Computed values

AuCuCl4 (space group C2/c, no. 15) | r2SCAN+rVV10 | electron effective mass at 16° from [101] 4.0 m₀ | electron effective mass at 15° from [10−1] 5.6 m₀ | b-axis electron effective mass 9.4 m₀
IrNd6O12 (space group R-3, no. 148) | r2SCAN | magnitude of the Ir spin magnetic moment with spin-orbit coupling, excluding 4f moments 1.16 μB
YPd2Sn2 (space group I4/mmm) | r2SCAN | heat of formation -0.69 eV/atom
MnCd2Rb3Cl9 (space group P-3m1, no. 164) | r2SCAN+U+rVV10 | θCW -27 K